First-principles data

formula, case, method, remark, result
bare C54-TiSi2(001), "surface Ti atom (bonded to H and 8 Si, and to P of the adsorbate; level with the adsorbate-free surface's top heavy atom) beside reacted PH3 (split into PH2 (on Si and Ti) and H (on Si and Ti)), coverage 0.64 per nm²", RPBE ΔSCF on r²SCAN+rVV10 geometries, "its lab check passed, but had no case like this; the thin slab distorts; the surface is metastable, as it has a lower form; its calibration, in a metal, may not carry over; other products may be lower", "core-level Ti 2p3/2 binding energy (from the Fermi level, calibrated to one measured line) 453.85 eV"
bare TiN (100) substrate, "surface Ti atom (bonded to 5 N, and to O of the adsorbate; 0.1 Å below the adsorbate-free surface's top heavy atom) beside intact adsorbed MeOH, θ = 0.86 nm⁻²", RPBE ΔSCF on r²SCAN+rVV10 geometries, "its lab check passed, but had no case like this; its calibration, in a metal, may not carry over", "core-level Ti 2p3/2 binding energy (from the Fermi level, calibrated to one measured line) 454.88 eV"
amorphous HfO2 between TiN(001) electrodes with 5.2 more O per nm², Ti atom (bonded to 5 N at 2.05 to 2.16 Å and 1 Cl at 2.43 Å; bonded to the added Cl; in the electrode's outer plane) at interstitial Cl (2.3 Å into the amorphous HfO2 from the electrode's outer plane) in a stack, r²SCAN ΔSCF, "atoms' shifts narrowly missed their lab check; one small model of the interface; the stack has a lower, rebuilt form; includes a wider rearrangement of the stack", "core-level Ti 2p3/2 binding energy (from the Fermi level, calibrated to one measured line) 455.73 eV; core-level Ti 2p binding-energy shift (relative to the mean line inside the electrode without the defect) 0.67 eV"
"hydroxylated anatase TiO2(001), with 4.7 terminal OH per nm²", "Ti atom (in C6H18N3Ti; bonded to 3 N, and to O of the surface) of the adsorbed product of the step O-H* + Ti(NMe2)4 → O-Ti(NMe2)3* + HNMe2, coverage 0.78 per nm²", PBEsol ΔSCF on r²SCAN+rVV10 geometries, "its lab check passed, but had no case like this; the real surface's full reconstruction is left out; its calibration, in a metal, may not carry over; the product may have lower forms; less sure for a transition metal in a compound", "core-level Ti 2p3/2 binding energy (from the vacuum level of the adsorbate-free surface, calibrated to one measured line) 460.72 eV"
O-enriched TiN(001)/monoclinic ZrO2(010)/TiN(001) heterostructure (O excess of 5.5 nm⁻²), Ti atom (bonded to 1 O at 1.76 Å and 5 N at 2.04 to 2.31 Å; bonded to the added O; in the electrode's outer plane) at interstitial O (1.8 Å into the monoclinic ZrO2(010) from the electrode's outer plane) in a stack, r²SCAN ΔSCF, atoms' shifts narrowly missed their lab check; one small model of the interface; includes a wider rearrangement of the stack, "core-level Ti 2p3/2 binding energy (from the Fermi level, calibrated to one measured line) 455.87 eV; core-level Ti 2p binding-energy shift (relative to the mean line inside the electrode without the defect) 0.82 eV"
orthorhombic Hf0.5Zr0.5O2 slab between the (111) surfaces of two TiN electrodes, Ti atom (bonded to 4 N at 2.07 to 2.13 Å and 1 O at 2.19 Å; bonded to the added N; in the electrode's outer plane that the polarization points away from) at N on O's site (1.4 Å outside the electrode's outer plane that the polarization points away from) in a stack, PBEsol ΔSCF on r²SCAN geometries, atoms' shifts narrowly missed their lab check; one small model of the interface; the stack's own moments are left out, "core-level Ti 2p3/2 binding energy (from the Fermi level, calibrated to one measured line) 455.35 eV; core-level Ti 2p binding-energy shift (relative to the mean line inside the electrode without the defect) -0.21 eV; initial-state part of the Ti 2p shift (relative to the mean line inside the electrode without the defect) -0.17 eV; final-state (screening) part of the Ti 2p shift (relative to the mean line inside the electrode without the defect) -0.04 eV"